[MoO2(H2PO4)(OH)(H2O)2](aq), octahedral, singlet, ligand bound by 1 phosphoryl O, protonated at phosphoryl O ×2; ligand, in any protonation state: phosphate by B3LYP-D4/C-PCM with 12 explicit outer waters -> average Mo–O bond distance for coordinated phosphoryl groups 2.025 Å, mean Mo–oxo bond distance 1.703 Å, average Mo–OH bond length 1.885 Å, mean Mo–O(water) bond distance 2.337 Å, number of H-bonds donated by the solute to the outer waters 5, number of hydrogen bonds accepted from outer-sphere water molecules 6
aqueous species MoO2(HPO4)(OH)(H2O)2⁻, octahedral, singlet, ligand bound by 1 phosphoryl O, protonated at phosphoryl O; ligand, in any protonation state: phosphate by B3LYP-D4/C-PCM with 12 explicit outer waters -> average Mo–O bond distance for coordinated phosphoryl groups 1.962 Å, mean Mo–oxo bond distance 1.714 Å, average Mo–OH bond length 1.890 Å, mean Mo–O(water) bond distance 2.357 Å, number of H-bonds donated by the solute to the outer waters 4, number of hydrogen bonds accepted from outer-sphere water molecules 9